* rhombohedral BiSc2LaO6 (No. 155): HSE06 calculated min. direct gap 2.938 eV
* monoclinic ordered Ge0.5Si0.5O2 (No. 5), +1.5% uniaxial deformation along [001]: HSE06@PBE calculated min. direct gap 6.336 eV
* ZrO2 (P42/nmc), +3% biaxial strain in the (001) plane: HSE06 calculated min. direct gap 5.195 eV [observed: ZrO2 (tetragonal, P42/nmc): smallest direct gap 5.87 eV (film, nanostructure, 5 nm layers in Al2O3 nanolaminate, Al2O3 absorption subtracted, optical transmission and reflection)]
* orthorhombic ordered GaTe0.5S0.5 (No. 69): r2SCAN (remark: doubtful: the gap is so narrow that the bands may be crossed or inverted) calculated min. direct gap 0.062 eV